Calculated properties

Task: estimate the vdW-DF2 result for Fe replacing Si in tetragonal silicon disulfide (x_Fe = 25%).
Answer: net μ_spin per cell 3.936 μ_B and maximum atom-resolved spin moment 2.818 μ_B

Task: estimate the DFT (LDA) result for the (1 1 0) CrGeO₄ surface (I4₁md, No. 109) (t_film = 4.4 Å).
Answer: DOS near EF (about ±0.2 eV) 0.303 states/eV per atom, DOS spin polarization near EF 100 % and maximum atom-resolved spin moment 1.827 μ_B